Simulation summary

BaGaAlO$_{4}$ (space group C2, #5) / r2SCAN / modulus of rigidity 39 GPa / Young's modulus 100 GPa
HfZr (space group P4/mmm) / r2SCAN / mass density 9.78 g/cc / energy above the lowest-energy combination of other phases 104 meV per atom / E$_{coh}$ per atom 5.95 eV atom⁻¹ / D(E$_{F}$) 1.41 per eV per atom
petedunnite (CaZnSi$_{2}$O$_{6}$) / an estimate of Ce³⁺'s light (r2SCAN+U ΔSCF and a learned potential's force constants, scaled to measurement) / estimated Ce³⁺ 5d→4f emission energy 3.52 eV
GeIrSe (space group P2$_{1}$, #4) / r2SCAN+rVV10 / calculated lowest direct bandgap 1.07 eV
BaAl$_{4}$O$_{7}$ (space group Pnma, #62) / r2SCAN / cell volume per atom 13.5 Å^3/atom
CoTe2O5 (space group Pnma) / r2SCAN+U / mass density 5.55 g/cc / energy above the lowest-energy combination of other phases 14 meV per atom
Ca$_{2}$Pd$_{6}$Sb (space group R$\bar{3}$m, #166), (10$\bar{1}$1)-oriented surface / r2SCAN / electron work function 3.96 eV
Ba$_{2}$SrB$_{18}$ (space group P4/mmm, #123), interstitial Cu atom (Cu$_{\mathrm{i}}$) / r2SCAN / single-atom copper binding energy in the host -2.74 eV / relaxation volume Ω$_{rel}$ of an interstitial copper atom 6.5 Å³ / net cell magnetic moment change ΔM for one added Cu atom 0.00 Bohr magnetons